Within PBE0, AlIn5P4Sb2 (space group P3m1) (-1.5% axial strain in the [1-100] direction) (remark: doubtful) is found to have a calculated Eg^dir of 0.390 eV.
Within PET-OMat-S (machine-learned potential), quaternary Heusler SnNiCoMn is found to have a heat of formation of -0.14 eV/atom.
Within DFT (r2SCAN), In3AlSc2Se6 (space group Cm) (remark: doubtful: the cells may differ in a second way, such as a distortion that only some of them made, so their differences needn't come from the stated change) is found to have a directionally averaged hole effective mass (harmonic mean) of 0.463 m₀, a Hill-averaged shear modulus GH of 12.81 GPa, an E_VRH of 31.62 GPa, a highest Γ-point phonon frequency of the simulation cell of 311.3 cm⁻¹ and a ΔE_mix vs. R3m ScInSe2 and R3m AlInSe2 of 12.01 meV per atom.
AlAuSe2 (space group C2/c) was studied in DFT (r2SCAN), where its directionally averaged hole effective mass (harmonic mean) equals 0.476 m₀ and its highest Γ-point phonon frequency of the simulation cell equals 368.7 cm⁻¹.
GaAlInP2Sb (space group Cm) was studied in OFR2 (remark: doubtful: it includes the strain energy of another functional's geometry), where its ΔE_mix vs. Cm InGa2P2Sb and Cm InAl2P2Sb equals 10.94 meV per atom.
In4P2AsSb (space group P3m1) was studied in DFT (PBEsol), where its incompressibility equals 56 GPa.
In3BSbAs3 (space group Amm2) was studied in DFT (LDA), where its average volume per atom equals 24.7 Å3/atom.
Within AM05, Pt2Mn (space group Immm) (remark: not the ground state) is found to have an electronic DOS in a window of about ±0.2 eV centered on the Fermi energy of 1.159 states/eV per atom, a mean Fermi speed of 3.366 10⁵ m/s, a spin polarisation of the electronic states near the Fermi level of 41.51 % and a maximum atom-resolved spin moment of 3.479 Bohr magnetons.
HgCd2Se3 (space group Cc) (under biaxial strain of -0.75% in the (001) plane) was studied in DFT (r2SCAN), where its longest Hg–X distance (X = first-shell neighbor) equals 2.673 Å and its lattice strain Δd/d0 of the (001) planes equals 0.678 %.
Within vdW-DF-cx, IrPbNaH6 (space group F-43m) is found to have an average volume per atom of 11.4 Å3/atom.
Within PET-MAD-S 1.6+D3(BJ) (machine-learned potential), Ga2Mg2Se5 (space group P-3m1) is found to have a min. optical phonon freq. at Γ (imag. as negative) of 33.01 cm⁻¹, a mean κ_lat (T = 300 K) of 5.516 W m-1 K-1, a κL perpendicular to c at 300 K of 7.755 W m-1 K-1, a c-axis component of the lattice thermal conductivity tensor at 300 K of 1.037 W m-1 K-1 and a lattice thermal conductivity (κxx + κyy + κzz)/3 at 300 K with one isotope per element of 5.672 W m-1 K-1.
Mn3ZnO4 (space group P-43m) was studied in rigid-ion Morse (force field) (remark: not the ground state), where its incompressibility equals 102 GPa.
In3ScSr2O8 (space group Cm) was studied in DFT (r2SCAN) (remark: doubtful), where its directionally averaged hole effective mass (harmonic mean) equals 3.107 m₀.
CuCN2 (copper carbodiimide) (space group Cmcm) was studied in DFT (PBEsol) (remark: doubtful: the cells may be in different spin or electronic states, so their differences needn't come from the stated change), where its highest Γ-point phonon frequency of the simulation cell equals 1943 cm⁻¹.
ScAgTe2 (space group R3m) was studied in DFT (r2SCAN), where its average volume per atom equals 29.3 Å3/atom.
AgRu7 (space group P4/mmm) was studied in SevenNet-0 (machine-learned potential), where its heat of formation equals 0.17 eV/atom.
LaPtGe3 (space group I4mm) was studied in MACE-MPA-0 (machine-learned potential), where its c44 equals 40.90 GPa, its VRH Poisson's ratio equals 0.332, its polycrystalline longitudinal elastic wave velocity vl equals 4.026 km s⁻¹, its isotropic aggregate VS equals 2.017 km s⁻¹ and its θD^el equals 245.6 K.
Zr3CN2 (space group P-62m) was studied in DFT (r2SCAN), where its intrinsic resistivity at 300 K equals 80.7 μΩ cm.
ThNa2K2S4 (space group C2/m) was studied in DFT (PBEsol) (remark: without LO-TO splitting), where its ω_max(Γ) equals 291 cm⁻¹.
TiTa4C2N3 (space group P3m1) was studied in PBEsol+SOC, where its electronic DOS in a window of about ±0.2 eV centered on the Fermi energy equals 0.504 states/eV per atom, its maximum atom-resolved spin moment equals 0.373 Bohr magnetons and its magnitude of the largest atomic orbital magnetic moment equals 0.011 Bohr magnetons.
Within hybrid DFT (HSE06), Al4Cu3Ag (space group Cmmm) is found to have a heat of formation of -0.11 eV/atom.
Cs3SeO4H (space group P-43m) was studied in B1WC, where its calculated band gap equals 3.10 eV.
Y2MgF8 (space group C2/m) (+1.5% axial strain in the [010] direction) was studied in AM05, where its calculated band gap equals 7.38 eV.
Ga2Cu2STe3 (space group C2) was studied in hybrid DFT (HSE06), where its min. optical phonon freq. at Γ (imag. as negative) equals 61.24 cm⁻¹.
Within DFT (r2SCAN), Ir3Ru3W2 (space group P-6m2) is found to have a ρab (phonon-limited, 300 K) of 10.84 μΩ cm, a phonon-limited resistivity along the c axis at 300 K of 10.78 μΩ cm, a λep of 0.245 and a conduction-electron mean free path at 300 K of 14.78 nm.
Within DFT (r2SCAN), InMgAgSe3 (space group Cm) is found to have a min. optical phonon freq. at Γ (imag. as negative) of 31.72 cm⁻¹, a mean κ_lat (T = 300 K) of 1.665 W m-1 K-1 and a lattice thermal conductivity (κxx + κyy + κzz)/3 at 300 K with one isotope per element of 1.679 W m-1 K-1.
A15 PtNb3 was studied in DFT (PBEsol), where its VRH Poisson's ratio equals 0.325, its polycrystalline longitudinal elastic wave velocity vl equals 5.429 km s⁻¹, its isotropic aggregate VS equals 2.767 km s⁻¹ and its θD^el equals 360.1 K.
Within N12, Cu2ZnSnS4 (space group I-42m) (+2.25% uniaxial strain along [100]) is found to have a calculated band gap of 0.36 eV.
magnetite (iron(II,III) oxide) (at 20 GPa) was studied in DFT (PBEsol) (remark: doubtful: the run may have ended in a false, metastable or unconverged electronic or spin state; without LO-TO splitting), where its ω_max(Γ) equals 695 cm⁻¹. In experiments on Fe3O4 (inverse spinel, Fd-3m) at ambient pressure, the highest zone-centre phonon is 668 cm⁻¹ (A1g Raman mode, Raman spectroscopy).
TaV2Mn (space group Immm) was studied in MACE-MPA-0 (machine-learned potential) (remark: without LO-TO splitting), where its ω_max(Γ) equals 269 cm⁻¹.
HfTiZr2N4 (space group I4/mmm) was studied in rev-vdW-DF2, where its electronic DOS in a window of about ±0.2 eV centered on the Fermi energy equals 0.355 states/eV per atom.
Within hybrid DFT (HSE06), InAl5GaP4Sb3 (space group Cm) is found to have a mass density of 3.909 g/cm^3, a ⟨dNN⟩ of 2.447 Å, a cell length a of 13.70 Å, a unit-cell parameter b of 4.101 Å, a c-axis length of 12.29 Å and a ∠(a, c) of the conventional cell of 95.47 degrees.